DFT results

We ran r2SCAN+U on MgCoGe2O6 (P21/c) and found that its net magnetic moment is 0.0 μB/atom.

We ran r2SCAN on strontium zinc nitride (Sr6Zn2N) (P21/c) and found that its net magnetic moment is 0.0 μB/atom.

We ran r2SCAN+U+rVV10 on silver chromium fluoride (AgCrF6) (P-1) and found that its net magnetic moment is 0.1 μB/atom.

When lead europium bismuth oxide (Pb4Eu3BiO14) (R-3m) is calculated with r2SCAN, the net magnetic moment is 0.8 μB/atom.

When La8YMg2 (C2/m) is calculated with r2SCAN, the net magnetic moment is 0.0 μB/atom.

We ran r2SCAN on the Cr-Pd compound CrPd3 (I4/mmm) and found that its net magnetic moment is 0.0 μB/atom.

When the Co-Rh-Ir-Al compound CoRh2IrAl4 (R-3m) is calculated with r2SCAN, the net magnetic moment is 0.0 μB/atom.

When vanadium nickel phosphide (VNiP) (Pnma) is calculated with r2SCAN, the net magnetic moment is 0.0 μB/atom.

When sodium silver copper chloride (Na2Ag2CuCl6) (C2/m) is calculated with r2SCAN, the net magnetic moment is 0.0 μB/atom.

We ran r2SCAN on LiPuAsO (P4/nmm) and found that its net magnetic moment is 1.0 μB/atom.

We ran r2SCAN on Co3Pd (I4/mmm) and found that its net magnetic moment is 1.5 μB/atom.

We ran r2SCAN on Mn(BH4)2 (P-4n2) and found that its net magnetic moment is 0.0 μB/atom.

When sodium cadmium uranium sulfide (Na2CdUS4) (P2/m) is calculated with r2SCAN, the net magnetic moment is 0.2 μB/atom.

We ran r2SCAN on yttrium copper oxide (Y4CuO7) (C2/m) and found that its net magnetic moment is 0.0 μB/atom.

When BFO (BiFeO3) (R-3c) is calculated with r2SCAN+U, the net magnetic moment is 0.0 μB/atom. Experimentally, BiFeO3 (perovskite) has a saturation moment per atom of 0.01 μB (in a saturating field, 5 K, weak ferromagnetism of canted antiferromagnet, epitaxial film, SQUID magnetometry).

When sodium neptunium oxide (Na4NpO5) (I4/m) is calculated with r2SCAN+U, the net magnetic moment is 0.0 μB/atom.

We ran r2SCAN on the Co-Pt compound Co3Pt (Pmmn) and found that its net magnetic moment is 1.5 μB/atom.

We ran r2SCAN on PuPO (Cmcm) and found that its net magnetic moment is 1.6 μB/atom.

When CoMnCrO4 (P4122) is calculated with r2SCAN+U, the net magnetic moment is 0.0 μB/atom.

When the Ni-Ru-Pt compound NiRu2Pt8 (C2/m) is calculated with r2SCAN, the net magnetic moment is 0.3 μB/atom.

We ran r2SCAN on calcium iron rhodium arsenide (CaFeRhAs2) (I-4m2) and found that its net magnetic moment is 0.0 μB/atom.

When potassium uranium chloride (KUCl4) (C2/c) is calculated with r2SCAN+U, the net magnetic moment is 0.5 μB/atom.

We ran r2SCAN on the V-Mo-Mn compound V5Mo4Mn (P4/mmm) and found that its net magnetic moment is 0.0 μB/atom.

When EuPdSbO6 (P-31c) is calculated with r2SCAN, the net magnetic moment is 0.7 μB/atom.